DFT results

gas-phase dissociative ionization e⁻ + Hf(SiH3)(OMe)3 → Hf(SiH3)(OMe)2⁺ + OCH3 + 2 e⁻; B2GP-PLYP-D3(BJ)//ωB97X-D3(BJ) (remark: not checked against measurements); 0 K thermochemical limit for the reaction: 11.51 eV
the aqueous equilibrium [Fe(H2O)6]²⁺ + C2H3O2⁻ ⇌ [Fe(C2H3O2)(H2O)5]⁺ + H2O, ligand, in any protonation state: acetate; r2SCAN-D4/SMD//B3LYP-D4 with 12 explicit outer waters (remark: the same calculation in ωB97M-V/SMD missed its lab check; the method's mean absolute error on like measurements is 1.9 log units); log K for binding at 25 °C: 2.9
O_i in a TiN(111)/a-HfO$_2$/TiN(111) stack with 5.2 extra O atoms/nm², at interface 1, 1.3 Å away from the last atomic plane of the electrode, 8.6×10¹³ cm⁻²; DFT-HSE06 (remark: one site in one model; the defect moves or rebonds away from this site; run without spin); defect-to-electrode electron transfer (Bader charge analysis): -0.79; atoms-in-molecules (AIM) net charge on the oxygen atom: -1.41 e
amorphous In-Zn oxide (In:Zn = 2:1), In atom (bonded to 6 O; 2.66 Å from the defect) at interstitial H (charge +1; as a hydroxyl; nearest metals In at 2.4 Å, In at 2.7 Å, In at 2.8 Å, In at 2.9 Å and In at 3.3 Å); LAK on r2SCAN geometries (remark: such values missed their lab check, which had only other elements; a learned potential made the glass; the sign means little, as η is near 1); ¹¹⁵In C_Q: 187 MHz
NiSi (space group Pnma), vacancy-mediated Si self-diffusion jump, migration path of 2.64 Å, initial-to-final site vector (-0.36, -0.5, -0.17) in crystal coordinates; DFT-PBEsol (remark: not checked against measurements); migration barrier: 0.98 eV
(-113) twin plane in monoclinic HfO$_2$; DFT-r2SCAN (remark: from thin grains and few k-points, so it can be tenths of an eV off; may depend on the cell's size); highest occupied level relative to the bulk VBM: 0.25 eV; lowest unoccupied level measured from the bulk CBM: 0.11 eV
Rh (space group Fm-3m), free-standing 0.81 nm diameter [110] nanowire, 10 atoms per repeat; PBEsol on rescaled r2SCAN geometries (remark: this method missed its lab check on elements' work functions); work function: 4.85 eV
amorphous phase of In-Ga-Zn-O with 10:1:1 cation stoichiometry, O atom (bonded to 4 In at 2.14 to 2.33 Å), no defects, quench #1; LAK on r2SCAN geometries (remark: such values missed their lab check; a learned potential made the glass); ¹⁷O C_Q: 1.21 MHz
the reaction Ni(EtCp)* + H* → Ni* + EtCpH* on Al/Ni-terminated NiAl(110), EtCpH: 1-ethylcyclopentadiene; harmonic transition-state theory on RPBE//rev-vdW-DF2 (remark: only an estimate, as no saddle converged); log10 of the forward rate coefficient in s⁻¹ per surface site at 200 °C, for unit coverages of the reactants: -12.6; log10 of the forward rate coefficient in s⁻¹ per surface site at 300 °C, for unit coverages of the reactants: -8.3; log10 of the forward rate coefficient in s⁻¹ per surface site at 400 °C, for unit coverages of the reactants: -5.2; log10 of the site-normalized backward rate constant in s⁻¹ at unit coverages, 300 °C: 7.4
diamond cubic Si, pair made of an interstitial Co atom and substitutional B, charge 0, spin 1, about C3v symmetry, nucleus: Si with 4 Si at 2.36 to 2.41 Å and 1 Co at 2.44 Å, 2.44 Å from the atom with the most spin, mean of 3 alike; DFT-HSE06 (remark: the isotropic part lacks core polarization); ²⁹Si isotropic hf coupling (A$_{xx}$ + A$_{yy}$ + A$_{zz}$)/3: -7.16 MHz; ²⁹Si anisotropic HFCC A$_{aniso}$ (A∥ = A$_{iso}$ + 2A_aniso): 1.01 MHz
gaseous SiMe3(dmp), name: (3-dimethylaminopropyl)trimethylsilane; ωB97X-D3(BJ); Si–C interatomic distance (central atom to ligand): 1.877 Å; internuclear separation R(Si–N): 4.751 Å; smallest ∠(C–Si–C): 109 deg; widest C–Si–C angle: 110 deg; C-Si-N bond angle (min.): 19 deg; largest angle subtended at Si by C and N: 118 deg
second intermediate in the aqueous cleavage of the Sb-O bond of Sb(OH)2-OSb(OH)2 (a cluster model of the native oxide of a III-V compound of Sb) by HCl, 3 further explicit waters, etchant at 1 mol/L, its parts already together, associative path; at this point: adduct; B3LYP-D4/C-PCM; Sb(central)–O(leaving) bond length: 2.338 Å; Sb-Cl bond length (entering group): 2.596 Å; ∠(new bond, bond to LG): 167 deg
amorphous phase of In-Ga-Zn-O with 1:4:1 cation stoichiometry, Ga atom (neighbours O at 1.83, 1.86, 1.88 and 1.91 Å; nearest metal Ga at 2.99 Å; 3.99 Å from the defect) at an O vacancy (charge +2; the missing O was bonded to 1 In and 2 Ga; nearest metals Ga at 2.6 Å, In at 2.7 Å, Ga at 3.1 Å, Ga at 3.3 Å and Zn at 3.4 Å); HSE06 on r2SCAN geometries (remark: such values missed their lab check; a learned potential made the glass; includes a lasting rearrangement of the glass); ⁷¹Ga quadrupolar coupling constant C_Q: -9.3 MHz; quadrupole asymmetry parameter η: 0.88
the reaction CH3CH* → CH2CH* + H* on Si-terminated hexagonal MoSi2(10-11); rev-vdW-DF2; r(C···H) of the scissile bond in the transition structure: 1.59 Å; absolute value of the transition-state imaginary frequency, frozen slab: 494 cm⁻¹; net charge on the adsorbate at the saddle point (Bader partitioning): -1.11 e; ZPE difference between transition state and initial state: -0.14 eV
amorphous InGaZnO4 with 6.9 OH per nm², reaction C6H6N* + H* → aniline at a full inhibitor layer of aniline (bound by aniline + OH* → C6H6N* + H2O; 4.3 per nm²), 1.16 nm² cell; transition-state theory on rev-vdW-DF2//r2SCAN+rVV10 (remark: r2SCAN+rVV10 missed its lab check on layers' densities and losses; one patch of a glass that a learned potential made; the slab has a lower form); Arrhenius activation energy in the forward direction at 250 °C: 1.36 eV; log10(k$_f$/s⁻¹) at 250 °C: 0.4; decadic logarithm of the reverse reaction rate constant, k in s⁻¹, at 250 °C: 5.8; Arrhenius activation energy for product desorption into the gas phase at 250 °C: 0.71 eV; decadic logarithm of the rate constant for release of the gaseous product from the surface in s⁻¹ at 250 °C: 11.2
C$_2$H$_4$* → CH$_2$CH* + H* on Ir(111) already carrying 3.9 × 10¹⁴ CH$_3$C/cm², slab cell with a surface area of 1.03 nm²; optB88-vdW//rev-vdW-DF2 (remark: not checked against measurements); energy of reaction with all species adsorbed separately: -0.05 eV